PBEsol predicts that the (111) twin interface in NiSi (MnP type) (remark: not checked against measurements; the cut leaves faces that lie above the crystal's plain ones) has a separation work of 3.27 J/m².
PBEsol gives the Σ11 (332)[1-10] symmetric tilt grain boundary in diamond-cubic Si (remark: not checked against measurements; may depend on the cell's size) a separation work of 2.87 J/m².